Computed values

At the DFT (r2SCAN) level, CaB6 [Pm-3m] shows an averaged Ca self-IFC of 40 N/m and an averaged B self-IFC of 374 N/m.

According to DFT (r2SCAN), BiScIn2O6 [R3] has an rms atomic displacement of bismuth per Cartesian direction at 0 K of 0.031 angstrom, an rms atomic displacement of scandium per Cartesian direction at 0 K of 0.041 angstrom, an rms atomic displacement of indium per Cartesian direction at 0 K of 0.033 angstrom and an rms atomic displacement of oxygen per Cartesian direction at 0 K of 0.057 angstrom.

According to r2SCAN+rVV10, ordered Sr0.5Ca0.5As [P-62m] has a strontium phonon band centre of 121 cm^-1, a calcium phonon band centre of 174 cm^-1 and an arsenic phonon band centre of 138 cm^-1.

At the DFT (r2SCAN) level, ZnWN2 [P63/mmc] shows a Fröhlich polaron constant α of conduction electrons of 0.765, an Eb (electron polaron) of 24 meV, a m*_pol (electron) of 0.53 m_e, a valence-band Fröhlich constant of 0.900, a hole polaron binding energy of 29 meV and a hole effective mass including the polaron correction of 0.76 m_e.

At the r2SCAN+U level, V2MoF8 [C2/m] (T = 600 K) shows an upper cut-off frequency enclosing 50% of the integrated spectral thermal conductivity κ(ω) for 100 nm grains of 70 cm^-1 and an upper cut-off frequency enclosing 90% of the integrated spectral thermal conductivity κ(ω) for 100 nm grains of 269 cm^-1.

At the HSE06+SOC level, stannite-type Cu2HgGeS4 shows an intrinsic carrier concentration ni at T = 600 K of 5.4e+14 cm^-3 and an intrinsic carrier concentration ni at T = 900 K of 4.1e+16 cm^-3.

At the r2SCAN+U level, Ho2NiB4O10 [P21/c] shows a closest B–O contact distance of 1.41 angstrom, a closest Ni–O contact distance of 2.00 angstrom and a closest Ho–O contact distance of 2.21 angstrom.

According to r2SCAN+SOC, holes in PbZrO3 [Cm] has a peak τ-scaled power factor σS²/τ at 300 K under the constraint abs(S) ≥ 100 μV K⁻¹ of 9.2 ×10¹⁰ W/(m K² s).

According to DFT (r2SCAN), CuGe2P3 [Imm2] has a mass-specific heat capacity at 300 K of 0.438 kJ/(kg K).

At the r2SCAN+SOC level, conduction electrons in BaAgBiTe3 [P21/m] (remark: The undoped crystal's own electrons and holes change the coefficient by 10 μV/K or more up to 10¹⁹ per cm³ at 600 K and up to 10²⁰ at 900 K, and the second set's often at heavier doping and lower temperature too. Those values hang on the gap, and on giving electrons and holes the same relaxation time. r2SCAN usually makes a gap too narrow. HSE06 gives these bands a gap of 0.54 eV) shows a Seebeck coefficient α for a doping density of 1e+18/cm³ at 900 K of -120 μV K⁻¹, a Seebeck coefficient α for a doping density of 1e+19/cm³ at 900 K of -147 μV K⁻¹, a Seebeck coefficient α for a doping density of 1e+20/cm³ at 900 K of -148 μV K⁻¹ and a Seebeck coefficient α for a doping density of 1e+21/cm³ at 900 K of -31 μV K⁻¹.

According to DFT (r2SCAN), Mg2ZnP2 [P3m1] (remark: signs depend on the cell's orientation) has a 22 component of the linear electro-optic tensor r of -0.95 pm/V, a 33 component of the linear electro-optic tensor r of -0.60 pm/V, a 51 component of the linear electro-optic tensor r of -0.54 pm/V and a 13 component of the linear electro-optic tensor r of 0.08 pm/V.

At the DFT (r2SCAN) level, SrLa3V4O16 [P-4m2] shows a phonon band center of 348 cm^-1, a Debye characteristic temperature from the first moment of the phonon spectrum of 667 K, a largest phonon band gap of 201 cm^-1, a phonon zero-point energy EZP of 64.6 meV atom⁻¹ and a constant-volume specific heat (Cv, 298 K) of 0.479 kJ/(kg K).

According to DFT (r2SCAN), B-Ta2O5 has a constant-volume specific heat (Cv, 298 K) of 0.294 kJ/(kg K).

According to DFT (r2SCAN), Ba3ScIrO6 [R-3c] has a frequency of the strongest IR mode of 387 cm^-1, a band strength A of the most intense IR absorption of 2073 km/mol, a total IR intensity of 7373 km/mol and a maximum polar-mode LO frequency ωLO of 596 cm^-1.

According to HSE06+SOC, positive charge carriers (holes) in RbPbPS4 [P212121] has a Seebeck coefficient α for a doping density of 1e+18/cm³ at 600 K of 754 μV K⁻¹, a Seebeck coefficient α for a doping density of 1e+19/cm³ at 600 K of 556 μV K⁻¹, a Seebeck coefficient α for a doping density of 1e+20/cm³ at 600 K of 358 μV K⁻¹ and a Seebeck coefficient α for a doping density of 1e+21/cm³ at 600 K of 160 μV K⁻¹.

According to DFT (r2SCAN), V5S4 [I4/m] (remark: has imaginary modes; without LO-TO splitting) has a highest optical phonon frequency at Γ of 387 cm^-1.